Task: estimate the r2SCAN+rVV10 result for an isolated slab with 6 metal-atom layers built from bulk ferroelectric Pca21 HfO<sub>2</sub> in the (001) orientation (polar axis c, with 1 HF taken up on each face per 26 Å² cell, faces named by its polarization as cut) (remark: not checked against measurements; the film left that phase as it relaxed, and what it became depends on the search).
Answer: surface excess energy per unit area relative to the parent crystal and gaseous HF at 0 K, averaged over both sides 0.480 J/m^2 and E − E<sub>ref</sub> (ref.: bulk monoclinic P21/c with isolated HF at 0 K) 175.7 meV per cation